PET-MAD-S 1.6 (machine-learned potential) predicts that a (010)-oriented surface of yttrium sesquichloride (space group No. 12) (slab thickness = 3.8 Å) has a surface energy of 0.63 J/m².
PET-MAD-S 1.6 (machine-learned potential) gives the (010) surface of Na2Bi2S3Te (space group Cm) (8.3 Å film) a surface energy of 0.36 J/m².
GGA-PBE predicts that the (100) surface of WAs2 (space group C2/m) (16.0 Å film) has a surface energy of 1.11 J/m².
GGA-PBEsol predicts that a (110)-oriented surface of ruthenium cobalt silicide RuCoSi2 (space group No. 123) (slab thickness = 8.2 Å) (remark: doubtful: it includes the strain energy of another functional's geometry) has a surface energy of 1.43 J/m².